WC run on trigonal Ru₅Co (P3̄m1), (0001) plane strained biaxially by +3% finished: magnetic moment = 0.19 μB per atom
DFT-PBEsol run on rhombohedral Pb₂Zr₇O₁₆ (R3̄) finished: density = 6.827 g/cm³, mean distance to the nearest neighbour = 2.127 Å, lattice constant a = 6.398 Å, lattice constant c = 26.94 Å, mean distance from the Pb site to its 8 nearest neighbours = 2.619 Å